At the r²SCAN on HSE06 geometries level, the (V_B + V_N) complex in zinc-blende BN (charge -1, spin 1/2, about Cs symmetry, nucleus: B with 4 N at 1.48 to 1.60 Å, 3.04 Å from the atom with the most spin, mean of 2 alike) shows a quadrupole coupling eQVzz/h of ¹¹B of -1.18 MHz and a net spin on the atom (in its Voronoi cell) of -0.002 electrons.